| formula | symmetry | system | functional | remark | surface energy [J/m^2] |
|---|---|---|---|---|---|
| rhombohedral Co₃Pd₂Ni₃ | #160 | (112̄0) surface plane, film thickness 5.1 Å | EAM (force field) | - | 1.92 |
| Zr2N2Te | P63/mmc | (11-20) surface, 3.7 Å film | DFT (LDA) | doubtful: it includes the strain energy of another functional's geometry | 1.35 |
| tetragonal Hf₆MoAl | #139 | (100) surface plane, film thickness 6.8 Å | MACE-MPA-0 (machine-learned potential) | - | 1.76 |
| tetragonal K₂NaNbSe₄ | #121 | (100) surface plane, film thickness 8.0 Å | DFT (LDA) | doubtful: it includes the strain energy of another functional's geometry | 0.25 |